First-principles data

Q: What does WC give for Ni3Au2In2(0001) surface in #166 (6.7 Å thick film)?
A: The WF is 4.5 eV.